Calculated properties

Formula, System, Functional, Remark, Result
"zb-GaN:Be,Ge with Be on 16.7% and Ge on 16.7% of cation sites", "zero stress, one Ga32Be8Ge8N48 special quasirandom structure (SQS)", r²SCAN, not checked against measurements, lattice constant a 4.406 Å
"hafnium-doped, cation-deficient AlN, hexagonal BN-like polymorph with planarity enforced, 6.25% dopant and 2.08% compensating vacancies on cation sites", "epitaxial constraint: wurtzite-phase (0001), biaxial strain -3%, single quasirandom configuration, Al44Hf3N48", GGA-PBEsol, not checked against measurements, lattice constant a 3.053 Å; lattice constant c 4.682 Å
"wurtzite AlN alloyed with Sr and Ge at 25% and 25% of the cation sites, respectively", "zero stress, one Al24Sr12Ge12N48 special quasirandom structure (SQS)", HSE06, not checked against measurements, lattice constant a 3.343 Å; lattice constant c 5.254 Å
rutile-type TiO2 with 1 Zn and 2 Ta substituted on the Ti sublattice per 16-formula-unit cell, "space group Cm, lowest-energy configuration sampled, fully relaxed at zero pressure, a ≤ b in the parent rutile frame", r²SCAN+rVV10, not checked against measurements; the rutile cell can't hold a distortion that may lower it, lattice constant a 4.614 Å; lattice constant b 4.614 Å; lattice constant c 2.972 Å; volume per formula unit 31.64 Å³
"layered hexagonal phase of AlN containing indium at 16.7% and lanthanum at 16.7% of the cation sites, constrained to stay flat", "zero stress, one Al32In8La8N48 special quasirandom structure (SQS)", LDA, not checked against measurements, lattice constant a 3.497 Å; lattice constant c 4.557 Å
"As-doped layered hexagonal Al0.67Sc0.33N, held flat, with As on 8.33% of anion sites", "zero stress, one Al32Sc16N44As4 special quasirandom structure (SQS)", GGA-PBEsol, not checked against measurements, lattice constant a 3.508 Å; lattice constant c 4.374 Å
polar orthorhombic (Pca21) HfO2 with Ba on 6.25% of the cation sites and Nb on 12.5% of the cation sites, "stress-free, one quasi-random Hf26Nb4Ba2O64 cell", r²SCAN, not checked against measurements, lattice constant a 5.293 Å; lattice constant b 5.076 Å; lattice constant c 5.089 Å
layered hexagonal (held flat) GaN with Mg on 4.17% of the cation sites and Ta on 2.08% of the cation sites, "stress-free, one quasi-random Ga45Mg2TaN48 cell", r²SCAN, not checked against measurements, lattice constant a 3.318 Å; lattice constant c 4.727 Å
"ZnO, layered hexagonal, buckling suppressed by constraint, Be dopant on 8.33% of cation sites", "epitaxial constraint: wurtzite-phase (0001), biaxial strain -1%, single quasirandom configuration, Zn44Be4O48", GGA-PBEsol, not checked against measurements, lattice constant a 3.150 Å; lattice constant c 5.186 Å
"zirconium-doped, cation-deficient Al0.75Sc0.25N, hexagonal BN-like polymorph with planarity enforced, 6.25% dopant and 2.08% compensating vacancies on cation sites", "epitaxial constraint: wurtzite-phase (0001), biaxial strain 0%, single quasirandom configuration, Al32Sc12Zr3N48", r²SCAN, not checked against measurements, lattice constant a 3.279 Å; lattice constant c 4.525 Å
8-formula-unit SrTiO3 perovskite supercell with 4 Ba substituted for Sr, "one quasi-random cell, (111) film clamped to the lattice of SrRuO3, space group Cc, pseudocubic axes a ≤ b ≤ c", r²SCAN+rVV10, not checked against measurements; for one orientation of the dopants, lattice constant a 3.930 Å; lattice constant b 3.930 Å; lattice constant c 3.932 Å; volume per formula unit 60.73 Å³; mean bond angle at the anions that join octahedra 174.8 degrees; largest deviation of a cell angle from 90° 0.6 degrees
rock salt ZnO with Ca on 16.7% of the cation sites, "stress-free, one quasi-random Zn40Ca8O48 cell", r²SCAN, not checked against measurements, lattice constant a 4.359 Å
"layered hexagonal phase of AlN containing zinc at 16.7% and silicon at 16.7% of the cation sites, constrained to stay flat", "epitaxial constraint: wurtzite-phase (0001), biaxial strain +1%, single quasirandom configuration, Al32Zn8Si8N48", r²SCAN+rVV10, not checked against measurements, lattice constant a 3.129 Å; lattice constant c 4.496 Å
P-doped anatase TiO2 (4 P on Ti sites and 1 Ti vacancy per 16 formula units), "lowest-energy configuration found, zero stress, space group P1, axes of the ideal anatase cell with a ≤ b", GGA-PBEsol, not checked against measurements, lattice constant a 3.750 Å; lattice constant b 4.053 Å; lattice constant c 9.679 Å; volume per formula unit 36.77 Å³; largest deviation of a cell angle from 90° 0.8 degrees
Pca2₁ HfO2 with Ba on 6.25% and W on 6.25% of the cation sites, "zero stress, one Hf28Ba2W2O64 special quasirandom structure (SQS)", LDA, not checked against measurements, lattice constant a 5.209 Å; lattice constant b 5.035 Å; lattice constant c 5.053 Å
"Zn+Ge co-substituted rocksalt AlN (cation-site fractions: 16.7% Zn, 16.7% Ge)", "zero stress, one Al32Zn8Ge8N48 special quasirandom structure (SQS)", LDA, not checked against measurements, lattice constant a 4.079 Å